crystal, system, functional, remark, result
CH3C adsorbed on Pt(111), -, optB88-vdW//rev-vdW-DF2, the same calculation in rev-vdW-DF2 missed its lab check, formation energy ΔEf with respect to gaseous CH4 and H2 0.83 eV
aqueous cleavage of the Hf-O bond of Hf(OH)3-OY(OH)2(H2O) (a cluster model of doped or mixed HfO2) by acid hydrolysis with H3O⁺, "1 M etchant, +3 explicit H2O, hydrolytic cleavage", r²SCAN-D4/SMD//B3LYP-D4, "this method missed its lab check; includes the metal's uptake of water; the metal may hold too few waters; forms with a further bridge, which can be much lower, were left out", "Gibbs free energy of the reactant complex relative to the separated reactants at 25 °C -132.8 kJ/mol; Gibbs energy of the transition state relative to the separated reactants (Hf-O breaks and H transfer, 25 °C) -99.3 kJ/mol"